Calculated properties

With r2SCAN+rVV10, we obtain for Tl2BaCa6Sn2As2Se7 (P-3m1) a cell volume per atom of 28 Å^3/atom.
Calculations on the (010) surface of Mg4In5 (Cmmm) with r2SCAN+rVV10 yield an E_vac − EF of 4.4 eV.